* CoSi (P2_13, No. 198), randomly located nitrogen interstitial defects (N_i), 6.2 per 100 lattice sites: LDA on PBEsol geometries (remark: run without spin, though such a defect may be magnetic) electronic density of states at the Fermi energy, N(EF) 0.33 states/(eV atom)
* CoSi2 (Fm-3m, No. 225), random vacancies on the Si sublattice, 5.8 per 100 lattice sites, or 9% of the Si sites: LDA on PBEsol geometries electronic density of states at the Fermi energy, N(EF) 0.39 states/(eV atom)